Relaxed structures from a DFT study of interstitial C at the coincidence interface of tetragonal MoSi2(110) with O-terminated α-quartz SiO2(0001)

They can include metastable forms and reference structures, such as a clean host or a free molecule. Learned potentials proposed many of the starting structures, and made any amorphous part.

A periodic cell (CMo47O84Si129), relaxed in r2SCAN with the first 48 atoms held:
261
Lattice="13.5521 0 0 6.7438 11.755 0 -0.2335 0.089 22.9267" pbc="T T T"
Si 16.516 5.208 0.252
Si 14.206 8.975 0.281
Si 16.353 10.419 0.336
Si 7.395 2.476 0.444
Si 11.933 5.32 0.374
Si 7.378 5.059 0.493
Si 9.69 6.48 0.521
Si 7.354 10.395 0.459
Si 11.919 10.469 0.474
Mo 9.691 11.632 0.635
Si 2.939 2.711 0.666
Mo 9.672 3.852 0.741
Mo 14.16 3.919 0.703
Mo 7.372 7.801 0.739
Mo 16.52 7.82 0.676
Mo 18.681 11.581 0.721
Si 5.207 1.284 0.845
Mo 5.17 3.839 0.82
Si 14.221 6.475 0.783
Mo 11.906 7.844 0.814
Mo 14.148 11.671 0.774
Si 9.551 1.259 0.918
Si 5.196 6.381 0.853
Si 9.777 9.135 0.862
Si 18.684 9.075 0.961
Si 13.561 1.619 1.105
Si 11.735 5.017 20.385
Si 16.52 6.663 20.63
Si 7.005 3.799 20.745
Si 12.997 10.16 20.708
Si 10.858 0.272 20.845
Si 2.146 1.629 20.866
O 11.549 3.495 20.899
Si 7.978 8.313 20.953
O 2.802 5.294 21.49
O 13.618 8.91 21.526
O 2.365 0.235 21.636
O 16.378 7.924 21.607
O 7.434 2.557 21.688
O 6.739 5.064 21.739
O 11.591 6.006 21.662
O 17.234 10.795 21.851
O 12.468 11.173 21.883
O 11.331 1.356 22
O 8.478 7.139 22.009
O 7.2 9.367 21.969
O 1.94 2.75 22.056
Si 11.523 3.014 22.494
Si 4.022 0.564 2.941
Mo 1.796 1.887 2.888
Si 8.572 3.207 2.904
Si 13.048 3.308 2.927
Si 6.3 4.485 2.926
Si 10.805 4.504 2.852
Si 15.308 4.532 2.892
Mo 8.553 5.829 2.942
Si 10.817 7.133 2.937
Si 15.353 7.149 2.92
Si 8.51 8.412 2.933
Si 13.057 8.454 2.91
Si 8.546 11.038 2.89
Si 13.062 11.02 2.893
Si 17.546 11.035 2.879
Si 8.527 0.552 2.998
Mo 6.283 1.895 3.01
Mo 10.831 1.872 2.988
Si 4.044 3.232 2.964
Mo 4.035 5.833 3.013
Mo 13.072 5.842 2.962
Si 6.309 7.119 2.976
Si 17.533 8.424 3.018
Mo 6.291 9.73 3.019
Mo 10.781 9.746 3.018
Mo 15.322 9.73 3.006
Si 13.065 0.475 3.068
Si 5.176 1.25 5.182
Si 0.666 1.263 5.211
Si 9.702 1.257 5.178
Si 2.888 2.552 5.192
Si 7.423 2.557 5.214
Si 11.929 2.557 5.221
Mo 5.16 3.865 5.228
Mo 9.689 3.856 5.213
Mo 14.196 3.85 5.203
Si 7.438 5.17 5.189
Si 11.938 5.172 5.201
Si 16.45 5.177 5.226
Si 5.145 6.468 5.214
Si 9.657 6.454 5.174
Si 14.175 6.471 5.181
Mo 7.416 7.774 5.241
Mo 11.928 7.77 5.219
Mo 16.446 7.774 5.249
Si 5.163 9.089 5.238
Si 9.67 9.087 5.2
Si 14.192 9.093 5.184
Si 7.401 10.371 5.247
Si 11.915 10.383 5.217
Si 16.425 10.375 5.199
Mo 9.639 11.715 5.21
Mo 14.164 11.697 5.22
Mo 18.692 11.698 5.249
Si 4.02 0.584 7.425
Si 8.531 0.595 7.395
Si 10.8 7.118 7.445
Si 15.322 7.149 7.445
Si 13.057 0.617 7.47
Mo 1.764 1.916 7.462
Mo 6.291 1.896 7.461
Mo 10.778 1.917 7.486
Si 4.047 3.227 7.466
Si 8.553 3.22 7.483
Si 13.073 3.22 7.508
Si 6.285 4.513 7.481
Si 10.818 4.5 7.509
Si 15.335 4.514 7.514
Mo 4.021 5.836 7.48
Mo 8.554 5.793 7.483
Mo 13.08 5.812 7.483
Si 6.295 7.133 7.497
Si 8.539 8.415 7.49
Si 13.049 8.435 7.47
Si 17.606 8.464 7.539
Mo 6.267 9.727 7.507
Mo 10.78 9.731 7.458
Mo 15.298 9.758 7.477
Si 8.506 11.031 7.489
Si 13.026 11.045 7.48
Si 17.565 11.036 7.485
Si 9.426 1.182 9.618
Si 5.1 1.27 9.648
Mo 5.152 3.867 9.617
Mo 9.573 11.681 9.647
Mo 18.663 11.745 9.629
Si 0.618 1.26 9.705
Si 2.924 2.461 9.654
Si 7.308 2.587 9.736
Mo 9.765 3.828 9.74
Si 7.474 5.108 9.731
Si 9.727 6.428 9.69
Si 5.159 6.517 9.715
Si 14.212 6.489 9.684
Mo 7.468 7.725 9.733
Mo 11.96 7.763 9.661
Mo 16.441 7.863 9.689
Si 9.721 9.04 9.738
Si 16.397 10.439 9.733
Mo 14.076 11.717 9.695
C 11.026 1.989 9.764
Mo 14.306 3.834 9.803
Si 12.032 5.17 9.788
Si 2.988 5.299 9.821
Si 14.175 9.139 9.768
Si 7.345 10.352 9.788
Si 11.807 10.369 9.756
Mo 18.653 9.196 10.231
Mo 12.322 2.79 11.001
Si 2.237 4.066 11.804
Si 6.752 0.511 11.941
O 10.043 3.695 11.941
Si 7.647 6.749 11.931
Si 16.674 8.746 11.932
Si 8.976 11.364 11.924
Si 12.328 7.586 11.98
O 3.576 3.228 12.346
O 18.275 8.809 12.539
O 5.441 1.278 12.558
O 8.771 5.9 12.743
O 13.633 6.979 12.744
O 0.94 0.063 12.807
O 12.72 2.105 12.755
O 9.664 10.19 12.797
O 6.343 6.69 12.945
O 15.791 9.639 12.95
O 15.365 4.951 13.111
O 7.695 0.224 13.232
Si 9.447 4.472 13.216
O 11.381 8.117 13.188
Si 4.548 2.39 13.352
Si 5.565 7.923 13.65
Si 13.495 1.024 13.666
Si 14.392 6.035 13.824
Si 10.492 9.298 13.84
O 8.264 3.653 14.028
Si 15.261 10.785 13.964
O 5.591 3.384 14.078
O 10.639 4.851 14.262
O 6.701 8.86 14.325
O 3.565 1.593 14.364
O 12.407 0.121 14.458
O 11.528 10.305 14.562
O 0.901 1.795 14.719
O 13.259 5.268 14.668
O 15.351 6.975 14.73
O 4.46 7.356 14.668
O 16.524 11.439 14.688
O 9.393 8.578 14.767
Si 6.941 3.584 14.973
O 14.205 10.083 14.957
Si 2.352 1.84 15.423
Si 11.795 5.128 15.351
Si 7.917 8.75 15.405
Si 17.896 11.767 15.469
Si 16.708 7.125 15.604
Si 12.744 10.267 15.633
O 6.752 4.974 15.784
O 7.022 2.34 16.019
O 2.531 3.314 16.026
O 11.468 6.511 16.139
O 10.919 1.416 16.223
O 7.657 7.442 16.285
O 7.93 10.11 16.254
O 11.906 3.884 16.377
O 3.399 5.777 16.448
O 12.699 11.668 16.416
O 2.448 0.687 16.548
O 18.164 10.555 16.513
O 16.555 8.421 16.555
O 12.502 8.982 16.552
Si 7.283 6.008 16.906
Si 6.57 1.233 17.116
Si 2.738 4.467 17.128
Si 11.33 2.626 17.205
Si 11.979 7.607 17.213
Si 8.535 11.172 17.304
O 8.63 5.383 17.541
Si 17.355 9.509 17.457
O 14.84 4.861 17.723
O 7.912 0.782 17.915
O 10.003 3.127 17.99
O 6.104 6.298 17.975
O 13.259 7.016 17.988
O 5.392 1.809 18.069
O 12.479 2.068 18.204
O 3.754 3.917 18.243
O 10.731 8.029 18.164
O 9.7 10.493 18.195
O 7.269 11.655 18.173
O 16.249 10.355 18.294
O 4.901 8.717 18.352
Si 9.35 4.457 18.647
Si 14.179 5.932 18.746
Si 5.557 7.392 19.045
Si 15.332 11.516 18.972
Si 13.247 0.943 19.075
Si 4.537 2.77 19.062
Si 10.36 9.31 19.085
O 10.558 5.316 19.309
O 15.386 6.706 19.47
O 8.21 4.053 19.707
O 13.209 5.13 19.747
O 11.727 9.798 19.778
O 14.133 10.848 19.802
O 9.57 0.628 19.946
O 3.431 1.945 19.916
O 4.437 6.674 19.933
O 6.866 7.823 19.908
O 18.893 11.815 19.898
O 0.759 1.68 20.035
O 5.604 3.497 20.017
O 9.264 8.89 20.2

A periodic cell (Mo47O84Si129), relaxed in r2SCAN with the first 48 atoms held:
260
Lattice="13.5521 0 0 6.7438 11.755 0 -0.2335 0.089 22.9267" pbc="T T T"
Si 16.516 5.208 0.252
Si 14.206 8.975 0.281
Si 16.353 10.419 0.336
Si 7.395 2.476 0.444
Si 11.933 5.32 0.374
Si 7.378 5.059 0.493
Si 9.69 6.48 0.521
Si 7.354 10.395 0.459
Si 11.919 10.469 0.474
Mo 9.691 11.632 0.635
Si 2.939 2.711 0.666
Mo 9.672 3.852 0.741
Mo 14.16 3.919 0.703
Mo 7.372 7.801 0.739
Mo 16.52 7.82 0.676
Mo 18.681 11.581 0.721
Si 5.207 1.284 0.845
Mo 5.17 3.839 0.82
Si 14.221 6.475 0.783
Mo 11.906 7.844 0.814
Mo 14.148 11.671 0.774
Si 9.551 1.259 0.918
Si 5.196 6.381 0.853
Si 9.777 9.135 0.862
Si 18.684 9.075 0.961
Si 13.561 1.619 1.105
Si 11.735 5.017 20.385
Si 16.52 6.663 20.63
Si 7.005 3.799 20.745
Si 12.997 10.16 20.708
Si 10.858 0.272 20.845
Si 2.146 1.629 20.866
O 11.549 3.495 20.899
Si 7.978 8.313 20.953
O 2.802 5.294 21.49
O 13.618 8.91 21.526
O 2.365 0.235 21.636
O 16.378 7.924 21.607
O 7.434 2.557 21.688
O 6.739 5.064 21.739
O 11.591 6.006 21.662
O 17.234 10.795 21.851
O 12.468 11.173 21.883
O 11.331 1.356 22
O 8.478 7.139 22.009
O 7.2 9.367 21.969
O 1.94 2.75 22.056
Si 11.523 3.014 22.494
Si 4.029 0.562 2.943
Mo 1.8 1.884 2.883
Si 8.575 3.205 2.909
Si 13.049 3.307 2.926
Si 6.303 4.482 2.927
Si 10.806 4.502 2.855
Si 15.311 4.529 2.896
Mo 8.555 5.828 2.937
Si 10.82 7.131 2.939
Si 15.356 7.148 2.922
Si 8.514 8.411 2.935
Si 13.061 8.454 2.914
Si 8.55 11.036 2.891
Si 13.07 11.02 2.903
Si 17.549 11.033 2.888
Si 8.534 0.552 3.007
Mo 6.289 1.892 3.01
Mo 10.835 1.871 2.985
Si 4.048 3.229 2.964
Mo 4.037 5.831 3.01
Mo 13.074 5.841 2.959
Si 6.311 7.116 2.977
Si 17.536 8.421 3.021
Mo 6.296 9.726 3.016
Mo 10.787 9.745 3.018
Mo 15.327 9.729 3.006
Si 13.072 0.472 3.067
Si 5.188 1.245 5.187
Si 0.67 1.256 5.212
Si 9.716 1.256 5.204
Si 2.893 2.546 5.188
Si 7.435 2.551 5.222
Si 11.941 2.557 5.215
Mo 14.203 3.845 5.191
Mo 5.165 3.859 5.225
Mo 9.692 3.858 5.205
Si 7.442 5.164 5.191
Si 11.942 5.167 5.206
Si 16.451 5.17 5.227
Si 5.147 6.463 5.212
Si 9.663 6.45 5.177
Si 14.179 6.465 5.181
Mo 7.42 7.767 5.235
Mo 11.934 7.768 5.217
Mo 16.449 7.77 5.248
Si 5.165 9.083 5.242
Si 9.677 9.082 5.203
Si 14.202 9.092 5.194
Si 7.408 10.364 5.247
Si 11.928 10.381 5.224
Si 16.432 10.375 5.211
Mo 9.648 11.709 5.205
Mo 14.18 11.696 5.233
Mo 18.702 11.689 5.24
Si 4.032 0.574 7.422
Si 10.806 7.11 7.444
Si 15.323 7.138 7.45
Si 8.569 0.608 7.463
Si 13.054 0.604 7.472
Mo 1.77 1.9 7.455
Mo 6.303 1.895 7.463
Mo 10.812 1.925 7.459
Si 4.049 3.213 7.459
Si 8.578 3.21 7.503
Si 13.062 3.197 7.528
Si 6.292 4.502 7.48
Si 10.815 4.484 7.527
Si 15.319 4.495 7.521
Mo 4.019 5.822 7.471
Mo 8.554 5.791 7.478
Mo 13.078 5.803 7.477
Si 6.29 7.118 7.498
Si 8.545 8.405 7.49
Si 13.058 8.431 7.475
Mo 6.276 9.707 7.497
Mo 10.791 9.725 7.455
Mo 15.311 9.748 7.484
Si 8.514 11.021 7.485
Si 13.051 11.048 7.5
Si 17.58 11.047 7.505
Si 17.609 8.458 7.552
Si 5.121 1.258 9.639
Si 2.924 2.449 9.649
Mo 5.142 3.854 9.611
Mo 9.587 11.664 9.64
Si 9.789 1.28 9.724
Si 14.138 1.252 9.675
Si 7.372 2.566 9.734
Si 7.459 5.099 9.728
Si 12.04 5.074 9.749
Si 9.722 6.436 9.684
Si 5.136 6.467 9.734
Si 14.183 6.462 9.701
Mo 7.454 7.716 9.727
Mo 11.957 7.75 9.654
Mo 16.439 7.836 9.706
Si 9.729 9.038 9.732
Mo 14.127 11.74 9.695
Mo 18.697 11.686 9.652
Mo 14.295 3.808 9.791
Mo 9.733 3.853 9.78
Si 2.955 5.238 9.753
Si 14.188 9.148 9.769
Si 7.368 10.327 9.778
Si 11.843 10.37 9.753
Si 16.407 10.477 9.753
Mo 5.127 9.132 10.212
Mo 11.949 2.503 10.796
Si 6.754 0.549 11.92
O 10.044 3.683 11.934
Si 15.613 3.948 11.865
Si 7.631 6.729 11.922
Si 16.651 8.731 11.935
Si 8.936 11.38 11.906
Si 12.29 7.589 11.979
O 3.515 3.247 12.328
O 5.412 1.302 12.509
O 18.255 8.806 12.533
O 12.486 1.999 12.601
O 0.858 0.071 12.729
O 8.749 5.868 12.735
O 13.586 6.99 12.767
O 9.615 10.238 12.827
O 6.327 6.682 12.939
O 15.772 9.646 12.94
O 15.303 4.94 13.12
O 7.642 0.222 13.242
Si 9.427 4.445 13.215
O 11.324 8.138 13.163
Si 4.503 2.391 13.318
Si 13.387 1.046 13.548
Si 5.55 7.918 13.64
Si 14.348 6.041 13.836
Si 10.47 9.333 13.836
O 8.233 3.62 14.009
Si 15.241 10.795 13.953
O 5.552 3.369 14.06
O 3.505 1.594 14.314
O 10.606 4.824 14.272
O 6.691 8.859 14.304
O 12.4 0.142 14.467
O 14.389 1.902 14.514
O 11.543 10.32 14.531
O 16.512 11.464 14.649
O 13.224 5.285 14.697
O 15.335 6.976 14.717
O 4.448 7.352 14.663
O 9.388 8.628 14.793
Si 6.909 3.523 14.955
O 14.215 10.087 14.974
Si 2.244 1.825 15.322
Si 11.759 5.103 15.365
Si 7.891 8.703 15.398
Si 17.876 11.753 15.457
Si 16.696 7.09 15.592
Si 12.739 10.239 15.623
O 6.716 4.872 15.826
O 6.991 2.247 15.961
O 2.439 3.244 16.042
O 11.41 6.46 16.183
O 7.649 7.325 16.16
O 10.893 1.371 16.265
O 2.276 0.595 16.368
O 11.891 3.839 16.361
O 3.378 5.706 16.379
O 7.835 9.973 16.37
O 12.483 8.916 16.482
O 18.131 10.506 16.462
O 12.67 11.6 16.473
O 16.548 8.355 16.587
Si 7.266 5.952 16.891
Si 6.554 1.188 17.112
Si 2.706 4.425 17.104
Si 11.315 2.6 17.217
Si 11.95 7.584 17.213
Si 8.478 11.13 17.282
Si 17.345 9.48 17.447
O 8.62 5.363 17.543
O 14.831 4.867 17.72
O 7.909 0.768 17.907
O 9.996 3.116 18.003
O 6.105 6.308 17.959
O 13.234 7.012 17.999
O 5.392 1.798 18.064
O 12.472 2.067 18.217
O 3.742 3.89 18.211
O 10.716 8.056 18.157
O 9.701 10.533 18.169
O 7.26 11.657 18.185
O 16.247 10.34 18.281
O 4.908 8.722 18.352
Si 9.351 4.453 18.652
Si 14.172 5.935 18.748
Si 5.559 7.392 19.04
Si 15.335 11.503 18.963
Si 13.244 0.945 19.086
Si 4.537 2.766 19.052
Si 10.348 9.344 19.073
O 10.562 5.316 19.303
O 15.38 6.708 19.473
O 8.22 4.056 19.724
O 13.212 5.126 19.754
O 11.719 9.815 19.776
O 14.138 10.839 19.802
O 9.575 0.617 19.935
O 3.434 1.948 19.919
O 4.433 6.672 19.923
O 6.864 7.812 19.913
O 18.898 11.811 19.909
O 0.759 1.685 20.039
O 5.609 3.503 19.997
O 9.245 8.916 20.183

A periodic cell (CMo47O84Si129), relaxed in r2SCAN with the first 48 atoms held:
261
Lattice="13.5521 0 0 6.7438 11.755 0 -0.2335 0.089 22.9267" pbc="T T T"
Si 16.516 5.208 0.252
Si 14.206 8.975 0.281
Si 16.353 10.419 0.336
Si 7.395 2.476 0.444
Si 11.933 5.32 0.374
Si 7.378 5.059 0.493
Si 9.69 6.48 0.521
Si 7.354 10.395 0.459
Si 11.919 10.469 0.474
Mo 9.691 11.632 0.635
Si 2.939 2.711 0.666
Mo 9.672 3.852 0.741
Mo 14.16 3.919 0.703
Mo 7.372 7.801 0.739
Mo 16.52 7.82 0.676
Mo 18.681 11.581 0.721
Si 5.207 1.284 0.845
Mo 5.17 3.839 0.82
Si 14.221 6.475 0.783
Mo 11.906 7.844 0.814
Mo 14.148 11.671 0.774
Si 9.551 1.259 0.918
Si 5.196 6.381 0.853
Si 9.777 9.135 0.862
Si 18.684 9.075 0.961
Si 13.561 1.619 1.105
Si 11.735 5.017 20.385
Si 16.52 6.663 20.63
Si 7.005 3.799 20.745
Si 12.997 10.16 20.708
Si 10.858 0.272 20.845
Si 2.146 1.629 20.866
O 11.549 3.495 20.899
Si 7.978 8.313 20.953
O 2.802 5.294 21.49
O 13.618 8.91 21.526
O 2.365 0.235 21.636
O 16.378 7.924 21.607
O 7.434 2.557 21.688
O 6.739 5.064 21.739
O 11.591 6.006 21.662
O 17.234 10.795 21.851
O 12.468 11.173 21.883
O 11.331 1.356 22
O 8.478 7.139 22.009
O 7.2 9.367 21.969
O 1.94 2.75 22.056
Si 11.523 3.014 22.494
Si 4.031 0.556 2.945
Mo 1.802 1.877 2.883
Si 8.575 3.197 2.909
Si 13.048 3.301 2.925
Si 6.304 4.476 2.926
Si 10.806 4.496 2.854
Si 15.311 4.524 2.895
Mo 8.555 5.822 2.934
Si 10.821 7.126 2.937
Si 15.356 7.143 2.921
Si 8.516 8.407 2.935
Si 13.062 8.45 2.915
Si 8.552 11.031 2.891
Si 13.071 11.014 2.905
Si 17.548 11.028 2.888
Si 8.532 0.545 3.01
Mo 6.289 1.884 3.013
Mo 10.833 1.863 2.987
Si 4.049 3.223 2.963
Mo 4.037 5.826 3.01
Mo 13.073 5.837 2.958
Si 6.312 7.112 2.975
Si 17.537 8.416 3.02
Mo 6.297 9.722 3.016
Mo 10.789 9.74 3.022
Mo 15.327 9.723 3.01
Si 13.072 0.467 3.067
Si 0.671 1.246 5.214
Si 5.192 1.232 5.193
Si 9.714 1.244 5.209
Si 2.894 2.536 5.186
Si 7.434 2.538 5.225
Si 11.941 2.546 5.212
Mo 5.168 3.846 5.224
Mo 9.69 3.846 5.201
Mo 14.204 3.831 5.184
Si 2.9 5.158 5.221
Si 7.442 5.153 5.185
Si 11.941 5.155 5.202
Si 9.663 6.439 5.17
Si 5.149 6.453 5.205
Si 14.178 6.454 5.179
Mo 7.422 7.758 5.231
Mo 11.934 7.76 5.217
Si 5.167 9.074 5.24
Si 9.68 9.074 5.202
Si 14.203 9.082 5.203
Si 7.41 10.356 5.247
Si 11.931 10.37 5.241
Si 16.431 10.366 5.21
Mo 9.65 11.699 5.212
Mo 14.181 11.681 5.247
Mo 18.702 11.679 5.242
Mo 16.449 7.765 5.251
Si 4.028 0.569 7.426
Si 10.798 7.083 7.43
Si 15.333 7.099 7.443
Si 8.564 0.596 7.482
Si 13.056 0.592 7.473
Mo 1.77 1.893 7.46
Mo 6.307 1.876 7.483
Mo 10.81 1.906 7.455
Si 4.051 3.199 7.455
Si 8.581 3.198 7.498
Si 13.06 3.185 7.522
Si 6.298 4.487 7.473
Si 10.817 4.463 7.524
Si 15.322 4.479 7.511
Mo 4.029 5.807 7.461
Mo 8.553 5.778 7.464
Mo 13.087 5.772 7.463
Si 6.294 7.105 7.485
Si 8.548 8.395 7.488
Si 13.053 8.407 7.474
Si 17.618 8.44 7.549
Mo 6.278 9.696 7.491
Mo 10.794 9.727 7.478
Mo 15.303 9.726 7.519
Si 8.513 11.012 7.489
Si 13.047 11.03 7.546
Si 17.584 11.034 7.509
Mo 5.154 3.836 9.602
Mo 11.953 7.694 9.593
Si 5.113 1.257 9.655
Si 9.792 1.271 9.723
Si 14.121 1.269 9.676
Si 2.919 2.458 9.663
Si 7.388 2.558 9.739
Si 7.465 5.088 9.715
Si 2.968 5.207 9.724
Si 5.152 6.43 9.729
Si 9.731 6.408 9.672
Si 14.159 6.408 9.721
Mo 7.447 7.702 9.718
Mo 16.478 7.8 9.716
Si 14.306 8.939 9.718
Si 9.71 8.985 9.737
Mo 9.564 11.661 9.66
Mo 14.137 11.73 9.74
Mo 18.704 11.679 9.657
Mo 9.728 3.831 9.778
Mo 14.292 3.816 9.794
Si 12.021 5.077 9.754
Si 7.375 10.316 9.77
Si 11.717 10.462 9.819
Si 16.449 10.474 9.756
Mo 5.162 9.102 10.21
Mo 11.926 2.514 10.81
C 12.976 9.555 10.844
Si 6.77 0.714 11.936
O 10.019 3.672 11.938
Si 15.536 4.011 11.9
Si 7.616 6.739 11.923
Si 12.47 8.084 11.934
Si 16.657 8.763 11.928
Si 8.876 11.469 11.915
O 3.434 3.329 12.398
O 5.405 1.418 12.523
O 18.264 8.841 12.518
O 12.43 2.087 12.637
O 0.768 0.174 12.666
O 8.722 5.861 12.722
O 13.679 7.345 12.775
O 6.319 6.713 12.947
O 15.805 9.736 12.902
O 15.244 5.134 13.037
O 11.318 8.384 13.047
O 9.546 10.444 12.952
O 7.64 0.302 13.239
Si 9.391 4.44 13.211
Si 4.452 2.465 13.351
Si 13.328 1.103 13.557
Si 5.534 7.949 13.642
Si 14.302 6.241 13.776
Si 10.431 9.45 13.846
Si 15.213 10.838 13.931
O 8.173 3.615 13.974
O 5.488 3.431 14.124
O 3.467 1.612 14.313
O 10.532 4.815 14.306
O 6.663 8.888 14.322
O 12.338 0.161 14.431
O 13.129 5.439 14.536
O 14.348 1.908 14.551
O 4.412 7.386 14.644
O 9.361 8.604 14.706
O 11.443 10.397 14.67
O 16.447 11.484 14.717
O 15.3 7.033 14.778
O 14.143 10.093 14.874
Si 6.882 3.561 14.968
Si 2.219 1.865 15.334
Si 11.739 5.154 15.318
Si 7.897 8.735 15.377
Si 17.843 11.792 15.463
Si 16.682 7.135 15.609
Si 12.727 10.258 15.643
O 6.744 4.926 15.819
O 6.976 2.289 15.979
O 2.43 3.311 15.997
O 10.904 1.437 16.233
O 11.391 6.487 16.179
O 7.658 7.388 16.195
O 11.963 3.887 16.309
O 7.901 10.038 16.308
O 2.282 0.679 16.427
O 3.382 5.755 16.401
O 12.53 8.919 16.492
O 18.134 10.567 16.486
O 12.745 11.604 16.514
O 16.564 8.405 16.6
Si 7.269 6.003 16.899
Si 6.569 1.222 17.134
Si 2.704 4.46 17.094
Si 11.355 2.662 17.177
Si 11.947 7.601 17.211
Si 8.489 11.17 17.284
Si 17.352 9.529 17.464
O 8.609 5.414 17.574
O 14.825 4.886 17.712
O 7.924 0.839 17.947
O 6.085 6.345 17.945
O 10.035 3.187 17.959
O 13.208 7.009 18.019
O 5.383 1.807 18.068
O 10.703 8.091 18.133
O 12.493 2.098 18.188
O 3.73 3.893 18.197
O 9.695 10.567 18.188
O 7.239 11.653 18.171
O 16.245 10.383 18.291
O 4.909 8.765 18.374
Si 9.352 4.481 18.654
Si 14.163 5.939 18.752
Si 5.551 7.418 19.04
Si 15.328 11.538 18.981
Si 13.24 0.962 19.066
Si 4.529 2.78 19.05
Si 10.341 9.362 19.073
O 10.555 5.341 19.321
O 15.371 6.709 19.481
O 8.225 4.041 19.718
O 13.213 5.113 19.755
O 11.716 9.815 19.782
O 14.127 10.851 19.796
O 12.139 0.081 19.886
O 3.433 1.96 19.923
O 4.427 6.684 19.914
O 6.861 7.813 19.917
O 9.561 0.638 19.967
O 0.762 1.68 20.03
O 5.606 3.518 19.993
O 9.242 8.919 20.18
